| Crystal | Theory | Remark | Base-10 logarithm of the high-pressure-limit probability of reaction per collision at 100 °C | Base-10 logarithm of the high-pressure-limit probability of reaction per collision at 200 °C | Base-10 logarithm of the high-pressure-limit probability of reaction per collision at 300 °C | Base-10 logarithm of the high-pressure-limit probability of reaction per collision at 400 °C |
|---|---|---|---|---|---|---|
| the gas-phase ligand exchange SiHCl2CH3 + Al(CH3)3 → SiCl2(CH3)2 + AlH(CH3)2 | transition-state theory with Eckart tunneling on ωB97M-V//ωB97X-D3(BJ) | not checked against measurements | -18.7 | -16.1 | -14.4 | -13.2 |